DFT results

bare TiN(100), O atom (bonded to C, and to Ti of the surface; O-C 1.17 Å, O-surface Ti 2.50 Å) of intact adsorbed tricarbonyl(2,3-dimethylbutadiene)ruthenium, coverage 0.86 per nm² by RPBE ΔSCF on r²SCAN+rVV10 geometries (remark: its lab check passed, but had no case like this) -> O 1s core-level binding energy (CLBE, Fermi-level reference, aligned to one measured peak) 533.26 eV
β-Si3N4(0001) surface with 6.0 NH2 and 6.0 NH groups per nm², O atom (in C6O6W; bonded to C; 5.8 Å above the adsorbate-free surface's top heavy atom) of reacted W(CO)6 (turned into C6H2NO6W (with NH2 from the slab, on Si)), 0.67 nm⁻² coverage by r²SCAN ΔSCF on r²SCAN+rVV10 geometries (remark: its lab check passed, but had no case like this; other products may be lower) -> O 1s BE (vs. E_vac of the adsorbate-free surface, one-point calibration to experiment) 536.71 eV
(-111)-oriented monoclinic HfO2 after surface hydroxylation (2.3 × 10¹⁴ terminal and 2.3 × 10¹⁴ bridging OH groups/cm²), O atom (in ClMoO2; bonded to Mo, and to Hf of the surface; one of 2 alike) of the adsorbed product of the step O-H* + MoO2Cl2 → O-MoO2Cl* + HCl, 0.76 nm⁻² coverage by r²SCAN ΔSCF on r²SCAN+rVV10 geometries (remark: its lab check passed, but had no case like this; the product may have lower forms) -> O 1s BE (vs. E_vac of the adsorbate-free surface, one-point calibration to experiment) 535.97 eV, oxygen 1s core-electron binding energy shift (ΔCEBE) from the same level in the substrate 0.77 eV, initial-state contribution to the O 1s core-level shift relative to the substrate peak 1.01 eV, O 1s final-state shift vs. the substrate line -0.24 eV
a-Al2O3 with OH coverage of 7.2 nm⁻², surface O atom (bonded to 2 H and Al; donating an H bond to Cl; 0.2 Å below the adsorbate-free surface's top heavy atom) beside reacted SiMe3Cl (split into C3H9Si (on O) and Cl (with no bond to the surface)), 0.90 nm⁻² coverage by HSE06 ΔSCF on r²SCAN+rVV10 geometries (remark: its lab check passed, but had no case like this; one small patch, and a learned potential made the glass; the surface is metastable, as it has a lower form; other products may be lower) -> O 1s BE (vs. E_vac of the adsorbate-free surface, one-point calibration to experiment) 539.39 eV, oxygen 1s core-electron binding energy shift (ΔCEBE) from the same level in the substrate 3.39 eV